First-principles data

PBEsol ΔSCF on r²SCAN+rVV10 geometries predicts that a surface Hf atom (bonded to 6 O; 2.3 Å below the adsorbate-free surface's top heavy atom) beside intact adsorbed hexafluoroacetylacetone (enol) on hydroxylated (-111) surface of monoclinic HfO₂ (2.3 terminal OH/nm², 2.3 bridging OH/nm², 2.3 H₂O/nm²) (coverage 0.76 per nm²) (remark: its lab check passed, but had no case like this; at best metastable, as a reacted form is lower; a bond of the surface opens; less sure for a transition metal in a compound) has an EB(Hf 4f7/2) − EB(substrate Hf 4f7/2) of 0.09 eV.